Calculated properties

| Formula | Symmetry | Method | Calculated E$_{gap}$ [eV] |
|---|---|---|---|
| Ni$_{2}$Cu$_{3}$ | R$\bar{3}$m | DFT (r2SCAN) | 0.00 |
| Ca$_{3}$ScAlSb$_{4}$ | C2/m | DFT (r2SCAN) | 0.00 |
| Cs$_{2}$KLi$_{2}$I$_{5}$ | Pnma | hybrid DFT (HSE06) | 4.66 |
| In$_{2}$MoO$_{5}$ | C2/c | hybrid DFT (HSE06) | 1.75 |